Relaxed structures from a DFT study of these cases:
- an O vacancy with added N near the interface of amorphous SiO2 on β-Ga2O3(-201)
- an O vacancy near the interface of amorphous SiO2 on β-Ga2O3(-201)

They can include metastable forms and reference structures, such as a clean host or a free molecule. Learned potentials proposed many of the starting structures, and made any amorphous part.

A periodic cell (Ga60NO155Si33, charge +2, net moment 1 μB), relaxed in r2SCAN:
249
Lattice="10.5862 0 0 0.3246 10.5813 0 0 0 27.0751" pbc="T T T"
Ga 8.002 0.565 0.303
Ga 4.085 6.812 0.334
Ga 10.283 2.885 0.574
Ga 1.763 4.756 0.668
O 9.766 1.119 0.816
O 8.045 9.377 0.849
O 3.5 5.156 0.92
O 5.803 7.15 0.93
O 8.993 6.568 1.038
O 2.035 0.359 1.21
O 1.4 3.06 1.197
O 10.774 8.896 1.225
O 6.937 1.621 1.328
Ga 6.374 8.823 1.25
O 4.082 2.366 1.43
O 6.295 4.485 1.423
O 3.01 7.996 1.355
O 5.111 10.084 1.44
O 9.083 3.868 1.51
O 0.824 5.977 1.649
Ga 0.147 0.078 2.233
Ga 5.307 1.18 2.22
Ga 7.46 3.217 2.185
Ga 4.561 4.063 2.16
Ga 9.04 8.425 2.2
Ga 6.581 6.095 2.332
Ga 2.468 2.078 2.409
Ga 1.453 7.544 2.402
Ga 3.508 9.598 2.365
Ga 9.697 5.451 2.501
O 7.209 7.992 2.947
O 9.522 10.031 3.209
O 0.784 1.489 3.329
O 5.791 2.84 3.324
O 1.707 9.3 3.299
O 3.486 0.719 3.424
O 7.968 5.318 3.424
O 5.108 5.618 3.445
O 10.064 7.282 3.378
O 3.039 3.62 3.478
O 6.333 0.109 3.585
O 8.505 2.284 3.605
O 4.528 8.528 3.634
O 10.713 4.37 3.71
O 2.316 6.511 3.75
Ga 8.026 0.586 4.071
Ga 10.21 2.669 4.145
Ga 1.844 4.793 4.183
Ga 4.04 6.865 4.208
Ga 6.193 9.037 4.19
Ga 5.594 3.053 5.069
Ga 9.935 7.304 5.229
Ga 1.538 9.409 5.173
Ga 3.381 0.94 5.255
Ga 7.753 5.22 5.253
O 5.063 1.442 5.844
O 7.226 3.549 5.832
O 1.018 7.764 5.827
O 3.204 9.84 5.819
O 9.442 5.643 5.858
O 8.728 8.487 5.949
O 0.055 0.011 5.988
O 7.899 0.675 5.96
O 10.069 2.795 6.03
O 6.564 6.415 5.993
O 6.012 9.157 6.028
O 2.22 2.13 6.058
O 1.676 4.907 6.063
O 3.832 7.003 6.066
O 4.579 4.081 6.286
Ga 6.115 0.295 6.998
Ga 0.669 1.525 7.046
Ga 8.331 2.416 6.977
Ga 2.052 6.675 7.043
Ga 7.215 7.909 7.042
Ga 9.394 10.014 6.972
Ga 2.752 3.664 7.113
Ga 10.448 4.55 7.074
Ga 5.039 5.883 7.093
Ga 4.206 8.826 7.089
Ga 5.472 3.144 7.858
O 6.738 1.867 7.984
O 7.623 9.658 8.019
O 9.474 1.195 8.055
O 1.037 3.315 8.13
O 8.896 3.937 8.105
O 3.243 5.424 8.077
O 0.516 6.069 8.11
O 5.423 7.584 8.066
O 2.665 8.202 8.088
O 4.86 10.379 8.061
O 10.386 8.949 8.235
O 1.689 0.498 8.313
O 8.225 6.803 8.256
O 3.814 2.659 8.395
O 6.041 4.795 8.353
Ga 9.908 7.274 8.791
Ga 1.486 9.402 8.822
Ga 3.383 0.949 8.936
Ga 7.753 5.13 8.904
Ga 9.285 1.356 9.907
Ga 3.068 5.53 9.91
Ga 5.253 7.686 9.923
Ga 7.454 9.757 9.87
Ga 0.888 3.413 9.997
O 4.77 5.965 10.443
O 6.978 8.068 10.375
O 9.13 10.255 10.405
O 0.351 1.773 10.581
O 2.573 3.888 10.579
O 4.165 8.945 10.627
O 9.79 7.335 10.665
O 1.281 9.457 10.677
O 5.996 0.289 10.768
O 3.115 1.166 10.751
O 7.63 5.286 10.751
O 1.999 6.767 10.75
O 10.263 4.554 10.866
O 8.106 2.401 10.954
Ga 0.407 6.186 11.594
Ga 7.951 7.043 11.626
Ga 10.185 9.198 11.61
Ga 2.65 8.44 11.676
Ga 4.652 10.5 11.845
Ga 1.439 0.712 11.854
Ga 6.644 1.631 11.892
Ga 8.689 4.044 11.879
Ga 5.589 5.176 11.909
Ga 3.418 2.855 12.001
O 4.891 1.804 12.476
O 8.618 8.664 12.46
O 2.954 10.07 12.643
O 10.39 0.14 12.701
N 6.795 3.845 12.713
O 6.285 6.677 12.653
O 4.016 4.531 12.795
O 0.718 7.873 12.817
O 1.884 2.306 12.925
O 1.251 5.146 12.909
O 3.599 7.385 12.939
O 8.865 5.96 13.008
O 5.66 9.501 13.215
O 9.619 3.019 13.345
O 7.527 0.74 13.385
Ga 2.864 5.835 13.413
Ga 9.277 1.232 13.58
Ga 7.448 9.482 13.566
Ga 0.775 3.55 13.714
Ga 5.261 7.776 13.756
O 6.334 3.837 13.957
Si 8.45 6.63 14.496
Si 0.642 7.847 14.451
O 7.413 7.896 14.608
O 1.751 6.715 14.953
O 0.976 9.329 15.002
O 9.851 7.262 15.05
O 0.9 4.135 15.426
O 7.924 5.348 15.399
O 4.758 7.274 15.405
O 9.402 0.547 15.543
Si 7.017 4.016 15.48
O 7.749 2.592 15.745
Si 1.563 5.45 16.055
Si 0.641 10.445 16.114
O 3.161 5.209 16.214
O 1.289 1.146 16.263
O 5.661 4.162 16.316
Si 8.196 1.248 16.529
O 3.398 2.744 16.61
Si 4.829 7.995 16.816
O 6.984 0.256 16.896
Si 4.155 4.133 16.914
O 3.88 9.338 16.911
O 6.368 8.435 17.163
O 0.719 6.018 17.276
Si 2.186 1.985 17.367
O 0.518 9.653 17.486
O 9.026 1.64 17.832
O 4.263 7.085 18.042
Si 6.776 9.728 18.029
O 8.164 4.105 18.22
O 2.968 0.996 18.344
O 1.301 2.962 18.31
Si 3.81 10.066 18.376
O 4.286 4.508 18.485
Si 10.683 6.294 18.75
O 9.066 6.431 18.781
O 5.392 10.116 18.836
O 6.428 6.042 18.903
Si 8.535 2.704 18.956
Si 4.817 5.953 19.047
Si 0.985 9.228 18.999
O 8.016 9.466 19.035
Si 7.873 5.414 19.169
O 2.585 9.373 19.212
O 0.689 7.678 19.271
O 7.137 2.18 19.578
Si 0.695 3.474 19.745
O 0.57 5.081 19.69
O 9.799 2.837 19.943
O 10.536 10.114 19.891
Si 8.988 9.764 20.311
O 4.292 6.189 20.542
O 7.904 4.887 20.69
O 1.573 3.103 21.023
O 8.011 0.387 21.147
Si 6.902 1.547 21.067
O 5.397 0.982 21.195
O 9.122 8.5 21.311
O 3.271 10.353 21.743
O 7.27 2.708 22.125
Si 7.262 4.328 22.078
Si 4.386 5.679 22.088
Si 4.141 0.824 22.203
O 5.715 4.763 22.203
Si 2.359 3.37 22.414
O 3.045 4.832 22.446
O 3.54 2.288 22.456
O 0.903 8.796 22.551
Si 9.847 8.618 22.766
Si 2.166 9.799 22.855
O 4.532 6.938 23.083
O 8.217 4.91 23.227
O 1.185 0.579 23.403
O 9.262 9.966 23.465
O 4.745 0.32 23.614
O 9.368 7.306 23.582
O 1.349 3.143 23.692
O 3.102 9.194 24.021
Si 8.28 6.229 24.158
O 6.779 6.755 24.315
Si 0.819 1.777 24.391
Si 5.239 7.173 24.543
O 9.816 1.629 24.663
Si 4.41 9.909 24.691
Si 8.949 0.233 24.833
O 5.427 8.726 25.036
O 7.617 0.671 25.604
O 8.734 5.785 25.626
O 4.304 6.486 25.65
O 1.475 1.549 25.885
O 9.925 9.729 25.882
O 3.671 0.144 26.031
O 0.262 7.247 26.275
O 1.808 9.441 26.294
Si 2.185 0.28 26.637
Si 0.386 8.805 26.645
O 0.164 4.631 26.669
Si 9.829 6.053 26.752

A periodic cell (Ga60NO155Si33, charge +1, net moment 2 μB), relaxed in r2SCAN:
249
Lattice="10.5862 0 0 0.3246 10.5813 0 0 0 27.0751" pbc="T T T"
Ga 4.118 6.845 0.312
Ga 8.02 0.601 0.365
Ga 10.294 2.895 0.621
Ga 1.787 4.77 0.676
O 9.808 1.114 0.833
O 3.538 5.173 0.854
O 5.848 7.182 0.895
O 8.078 9.403 0.888
O 8.992 6.538 1.039
O 1.449 3.041 1.129
O 2.083 0.338 1.224
Ga 6.403 8.848 1.3
O 10.784 8.888 1.257
O 6.972 1.647 1.409
O 6.324 4.484 1.449
O 3.057 8.011 1.383
O 4.141 2.388 1.469
O 5.162 10.119 1.509
O 9.104 3.861 1.567
O 0.864 5.982 1.683
Ga 4.587 4.096 2.205
Ga 0.182 0.088 2.267
Ga 5.344 1.22 2.323
Ga 7.473 3.245 2.29
Ga 6.616 6.113 2.313
Ga 9.062 8.466 2.26
Ga 2.502 2.103 2.403
Ga 1.497 7.556 2.418
Ga 3.551 9.617 2.402
Ga 9.724 5.464 2.516
O 7.232 8.004 2.966
O 0.82 1.525 3.319
O 1.735 9.321 3.321
O 9.556 10.059 3.258
O 3.52 0.749 3.449
O 5.814 2.882 3.445
O 3.016 3.68 3.408
O 7.988 5.321 3.436
O 5.114 5.685 3.383
O 10.074 7.292 3.404
O 6.388 0.113 3.633
O 8.554 2.293 3.659
O 0.153 4.394 3.736
O 4.561 8.553 3.672
O 2.34 6.55 3.788
Ga 8.061 0.612 4.149
Ga 10.257 2.691 4.182
Ga 1.872 4.827 4.213
Ga 4.072 6.881 4.239
Ga 6.226 9.049 4.237
Ga 5.63 3.087 5.244
Ga 1.579 9.425 5.204
Ga 3.453 0.941 5.285
Ga 7.809 5.228 5.271
Ga 9.973 7.319 5.265
O 3.244 9.852 5.847
O 5.127 1.422 5.878
O 7.311 3.566 5.871
O 9.488 5.66 5.9
O 1.055 7.784 5.859
O 0.094 0.037 6.005
O 7.925 0.718 6.037
O 6.621 6.423 6.009
O 8.768 8.514 5.979
O 2.295 2.144 6.064
O 10.129 2.815 6.064
O 4.477 4.26 6.069
O 1.71 4.921 6.085
O 3.884 7.041 6.09
O 6.054 9.175 6.066
Ga 8.344 2.459 7.043
Ga 9.434 10.037 7.008
Ga 6.137 0.363 7.097
Ga 0.743 1.557 7.054
Ga 2.931 3.672 7.081
Ga 10.548 4.549 7.085
Ga 5.087 5.804 7.066
Ga 2.116 6.676 7.057
Ga 7.24 7.931 7.07
Ga 4.269 8.81 7.091
O 9.54 1.217 8.062
O 1.151 3.314 8.133
O 3.308 5.42 8.089
O 0.58 6.081 8.127
O 5.488 7.566 8.072
O 2.726 8.203 8.108
O 7.658 9.678 8.061
O 4.898 10.356 8.11
O 6.824 1.877 8.166
O 8.996 3.942 8.17
O 1.731 0.505 8.333
O 6.123 4.748 8.31
O 8.28 6.842 8.296
O 10.437 8.97 8.269
O 3.943 2.624 8.37
Ga 9.982 7.282 8.817
Ga 1.554 9.398 8.846
Ga 5.631 3.077 8.907
Ga 7.814 5.16 8.856
Ga 3.421 0.947 8.959
Ga 9.381 1.355 9.883
Ga 3.138 5.56 9.92
Ga 5.293 7.722 9.914
Ga 7.466 9.812 9.908
Ga 1.035 3.418 9.988
O 4.827 6.02 10.427
O 7.012 8.105 10.431
O 9.157 10.292 10.436
O 0.416 1.813 10.597
O 2.688 3.913 10.612
O 5.974 0.352 10.747
O 2.067 6.819 10.719
O 9.852 7.318 10.687
O 4.205 8.95 10.669
O 1.345 9.46 10.694
O 3.17 1.168 10.785
O 5.654 3.266 10.783
O 7.707 5.207 10.753
O 10.46 4.621 10.861
O 8.322 2.334 11.223
Ga 8.021 7.044 11.607
Ga 10.251 9.192 11.597
Ga 5.717 4.971 11.693
Ga 0.577 6.218 11.665
Ga 2.728 8.387 11.737
Ga 6.44 1.804 11.835
Ga 8.913 4.168 11.822
Ga 1.512 0.706 11.89
Ga 4.683 10.452 11.934
Ga 3.562 2.819 12.005
O 8.695 8.653 12.481
O 10.407 0.19 12.648
O 6.397 6.431 12.625
O 4.817 1.617 12.748
O 2.972 10.02 12.693
O 0.74 7.869 12.815
Ga 9.143 1.433 12.872
O 1.943 2.327 12.919
O 4.266 4.427 12.864
O 1.482 5.167 12.985
O 8.959 5.919 12.961
O 3.694 7.279 12.972
O 5.733 9.377 13.155
O 7.491 0.785 13.283
O 9.664 3.155 13.285
N 6.827 3.712 13.38
Ga 7.508 9.537 13.521
Ga 3.138 5.705 13.641
Ga 0.848 3.567 13.708
Ga 5.421 7.637 13.71
Si 8.43 6.577 14.433
Si 0.582 7.891 14.449
O 7.385 7.842 14.505
O 0.874 9.389 14.928
O 1.684 6.855 15.043
O 9.796 7.236 15.028
Si 6.974 3.91 15.163
O 7.827 5.29 15.274
O 0.698 4.215 15.41
O 4.814 7.22 15.375
O 9.213 0.342 15.64
O 7.671 2.541 15.648
O 3.116 5.137 15.702
O 5.5 4.012 15.801
Si 1.472 5.502 15.953
Si 0.459 10.411 16.104
O 1.09 1.131 16.309
Si 8.094 1.202 16.47
O 3.168 2.764 16.465
Si 4.077 4.082 16.556
Si 4.822 8.009 16.749
O 3.877 9.353 16.829
O 6.813 0.321 16.918
O 6.35 8.447 17.144
Si 2.053 1.968 17.336
O 0.888 5.947 17.359
O 0.492 9.5 17.424
O 8.902 1.636 17.787
O 4.199 7.113 17.965
Si 6.709 9.751 18.024
O 4.276 4.547 18.091
O 2.959 1.009 18.239
O 8.086 4.091 18.158
Si 3.766 10.067 18.299
O 1.227 2.923 18.35
O 6.398 6.035 18.748
Si 10.688 6.26 18.749
O 9.067 6.405 18.662
O 5.318 10.085 18.839
Si 8.421 2.691 18.899
Si 4.788 5.911 18.855
Si 0.956 9.176 18.945
O 7.959 9.495 19.027
Si 7.842 5.422 19.068
O 2.551 9.377 19.144
O 0.673 7.639 19.311
O 7.025 2.195 19.56
O 0.47 5.048 19.729
Si 0.571 3.438 19.756
O 10.522 10.097 19.819
O 9.668 2.818 19.91
Si 8.978 9.79 20.269
O 4.273 5.995 20.377
O 7.843 4.951 20.611
O 8.079 0.455 21.097
Si 6.907 1.551 21.057
O 1.385 3.076 21.074
O 5.459 0.873 21.265
O 9.086 8.553 21.308
O 3.287 10.301 21.716
Si 7.263 4.354 22.012
Si 4.366 5.625 21.97
O 7.286 2.734 22.084
Si 4.112 0.828 22.161
O 3.533 2.317 22.178
O 5.703 4.738 22.162
Si 2.326 3.356 22.355
O 3.008 4.82 22.355
O 0.874 8.801 22.535
Si 9.814 8.664 22.763
Si 2.152 9.789 22.823
O 4.507 6.904 22.949
O 8.247 4.939 23.139
O 1.181 0.595 23.313
O 9.268 10.021 23.482
O 9.313 7.356 23.576
O 4.548 0.517 23.685
O 1.46 3.111 23.729
O 3.064 9.198 24.017
Si 8.264 6.225 24.122
O 6.73 6.651 24.271
Si 0.911 1.736 24.399
Si 5.222 7.196 24.406
Si 4.4 9.906 24.647
O 9.915 1.619 24.741
O 5.526 8.776 24.685
Si 8.993 0.253 24.878
O 8.732 5.777 25.586
O 4.275 6.676 25.591
O 7.675 0.723 25.653
O 1.65 1.444 25.828
O 9.936 9.705 25.892
O 4.078 10.501 26.119
O 0.243 7.231 26.289
O 1.812 9.381 26.326
Si 2.256 0.182 26.664
O 0.151 4.633 26.696
Si 9.803 6.035 26.743
Si 0.379 8.782 26.676

A periodic cell (Ga60NO155Si33, charge +4, net moment 1 μB), relaxed in r2SCAN:
249
Lattice="10.5862 0 0 0.3246 10.5813 0 0 0 27.0751" pbc="T T T"
Ga 8.033 0.556 0.303
Ga 4.109 6.799 0.302
Ga 10.322 2.863 0.543
Ga 1.789 4.747 0.641
O 9.793 1.103 0.83
O 3.525 5.151 0.918
O 5.826 7.138 0.914
O 8.079 9.369 0.858
O 9.019 6.54 1.027
O 2.062 0.352 1.216
O 1.422 3.062 1.211
Ga 6.402 8.81 1.2
O 10.797 8.878 1.229
O 6.982 1.604 1.352
O 4.115 2.361 1.427
O 6.33 4.478 1.416
O 3.048 7.984 1.351
O 5.153 10.077 1.44
O 9.132 3.834 1.516
O 0.872 5.947 1.671
Ga 4.593 4.06 2.139
Ga 0.177 0.072 2.228
Ga 5.341 1.176 2.208
Ga 7.498 3.214 2.174
Ga 9.067 8.418 2.199
Ga 6.616 6.091 2.316
Ga 3.539 9.593 2.336
Ga 2.499 2.075 2.4
Ga 1.484 7.539 2.373
Ga 9.736 5.428 2.472
O 7.234 7.982 2.943
O 9.559 10.02 3.228
O 0.82 1.474 3.347
O 5.824 2.842 3.32
O 1.744 9.294 3.294
O 3.525 0.719 3.42
O 8.004 5.303 3.413
O 5.147 5.615 3.444
O 10.092 7.27 3.368
O 3.075 3.613 3.485
O 6.352 0.127 3.62
O 8.523 2.298 3.641
O 4.539 8.546 3.648
O 0.14 4.38 3.742
O 2.33 6.531 3.77
Ga 8.059 0.587 4.055
Ga 10.244 2.665 4.13
Ga 1.873 4.797 4.144
Ga 4.067 6.866 4.173
Ga 6.217 9.036 4.16
Ga 5.644 3.053 5.055
Ga 3.445 0.944 5.235
Ga 7.804 5.198 5.227
Ga 9.993 7.283 5.201
Ga 1.61 9.398 5.15
O 3.253 9.862 5.85
O 5.11 1.46 5.885
O 7.258 3.548 5.876
O 9.468 5.651 5.888
O 1.05 7.78 5.854
O 7.972 0.662 5.975
O 10.12 2.78 6.039
O 6.627 6.397 5.995
O 8.81 8.464 5.977
O 6.07 9.158 6.024
O 0.484 10.568 6.043
O 2.296 2.116 6.087
O 1.716 4.903 6.051
O 3.882 7.013 6.051
O 4.627 4.078 6.285
Ga 6.188 0.292 6.973
Ga 8.397 2.403 6.973
Ga 10.504 4.541 7.037
Ga 2.105 6.676 7.003
Ga 7.282 7.887 7.006
Ga 9.483 9.988 6.951
Ga 0.762 1.513 7.052
Ga 2.818 3.671 7.087
Ga 5.089 5.876 7.051
Ga 4.266 8.834 7.066
Ga 5.544 3.136 7.837
O 6.809 1.85 8.014
O 3.286 5.437 8.047
O 5.478 7.586 8.036
O 7.693 9.637 8.002
O 9.578 1.174 8.06
O 1.088 3.306 8.109
O 8.966 3.925 8.143
O 0.579 6.054 8.124
O 2.728 8.197 8.102
O 4.952 10.366 8.124
O 8.254 6.812 8.32
O 10.419 8.98 8.332
O 1.796 0.526 8.436
O 3.879 2.693 8.43
O 6.068 4.801 8.359
Ga 9.97 7.258 8.788
Ga 1.564 9.401 8.845
Ga 7.781 5.111 8.884
Ga 3.51 0.991 8.982
Ga 3.042 5.616 9.844
Ga 5.249 7.688 9.849
Ga 7.464 9.697 9.795
Ga 9.469 1.336 9.873
Ga 0.897 3.455 9.933
O 4.745 6.004 10.419
O 6.947 8.069 10.421
O 2.552 3.979 10.53
O 9.013 10.39 10.545
O 0.505 1.789 10.608
O 4.111 8.887 10.612
O 1.977 6.828 10.714
O 9.793 7.324 10.685
O 1.267 9.493 10.718
O 5.964 0.201 10.773
O 7.564 5.216 10.793
O 3.475 1.312 10.942
O 8.315 2.458 10.896
O 10.342 4.6 10.881
Ga 7.05 1.355 11.628
Ga 0.477 6.211 11.649
Ga 7.994 7.031 11.589
Ga 10.182 9.223 11.625
Ga 2.594 8.38 11.733
Ga 8.791 4.09 11.812
Ga 4.653 10.288 11.758
Ga 3.339 3.014 11.913
Ga 5.565 5.279 11.874
Ga 1.441 0.74 11.973
O 5.72 2.688 12.001
O 8.639 8.638 12.489
O 2.969 10.059 12.629
O 10.377 0.193 12.733
O 6.326 6.668 12.699
N 6.426 3.6 12.754
O 4.056 4.535 12.809
O 0.703 7.888 12.833
O 1.924 2.362 12.965
O 1.371 5.179 12.968
O 8.851 5.896 12.971
O 3.61 7.327 12.973
O 5.66 9.521 13.208
O 7.561 0.716 13.337
O 9.584 3.049 13.323
Ga 7.459 9.464 13.577
Ga 9.288 1.256 13.697
Ga 0.748 3.61 13.723
Ga 2.962 5.816 13.735
Ga 5.273 7.782 13.791
O 6.206 3.335 14.01
Si 8.356 6.583 14.443
Si 0.533 7.872 14.47
O 7.346 7.884 14.599
O 1.64 6.802 15.031
O 9.748 7.214 15.016
O 0.833 9.365 14.988
O 7.741 5.283 15.246
O 0.664 4.203 15.435
O 4.686 7.279 15.411
Si 6.898 3.937 15.463
O 9.314 0.553 15.572
O 7.702 2.584 15.805
O 3.066 5.153 15.842
Si 1.417 5.478 16.039
O 5.527 4.137 16.244
Si 0.542 10.423 16.172
O 1.185 1.116 16.335
O 3.203 2.771 16.546
Si 8.122 1.237 16.602
Si 4.005 4.136 16.783
Si 4.758 8.027 16.823
O 6.902 0.253 16.927
O 3.822 9.377 16.898
O 6.305 8.438 17.148
Si 2.088 1.98 17.422
O 0.761 5.993 17.372
O 0.402 9.565 17.491
O 8.987 1.605 17.879
O 4.168 7.123 18.032
Si 6.708 9.707 18.062
O 8.138 4.073 18.203
O 2.976 1.035 18.344
O 4.045 4.591 18.322
O 1.21 2.946 18.365
Si 3.747 10.08 18.384
O 8.996 6.411 18.738
O 6.326 5.94 18.769
Si 10.616 6.28 18.813
O 5.32 10.07 18.863
Si 8.485 2.691 18.99
Si 4.718 5.942 18.988
Si 0.894 9.213 19.027
O 7.952 9.435 19.047
Si 7.793 5.391 19.125
O 2.493 9.407 19.183
O 0.615 7.667 19.331
O 7.07 2.176 19.571
Si 0.619 3.461 19.814
O 0.469 5.066 19.757
O 10.455 10.127 19.888
O 9.724 2.819 20.001
Si 8.915 9.756 20.333
O 4.257 6.122 20.505
O 7.798 4.905 20.652
Si 6.833 1.554 21.069
O 1.521 3.09 21.066
O 7.922 0.376 21.152
O 5.321 1.016 21.171
O 9.078 8.494 21.323
O 3.217 10.376 21.735
O 7.236 2.715 22.11
Si 7.213 4.334 22.068
Si 4.345 5.669 22.08
Si 4.09 0.838 22.207
O 5.664 4.746 22.219
O 2.995 4.846 22.447
O 3.498 2.299 22.499
Si 2.318 3.379 22.453
O 0.873 8.809 22.537
Si 9.823 8.621 22.77
Si 2.132 9.808 22.86
O 4.517 6.946 23.048
O 8.2 4.926 23.181
O 1.159 0.58 23.437
O 9.242 9.974 23.462
O 4.729 0.306 23.591
O 9.358 7.31 23.592
O 1.312 3.156 23.731
O 3.08 9.192 24.011
Si 8.265 6.225 24.141
O 6.765 6.75 24.305
Si 0.791 1.782 24.417
Si 5.224 7.169 24.514
O 9.788 1.632 24.696
Si 4.394 9.903 24.676
Si 8.933 0.226 24.837
O 5.404 8.717 25.029
O 7.601 0.646 25.62
O 8.733 5.759 25.602
O 4.294 6.469 25.622
O 1.447 1.555 25.917
O 9.926 9.721 25.881
O 3.663 0.151 26.015
O 0.268 7.235 26.271
O 1.812 9.436 26.304
Si 2.184 0.278 26.633
Si 0.39 8.795 26.637
O 0.182 4.622 26.661
Si 9.83 6.035 26.718
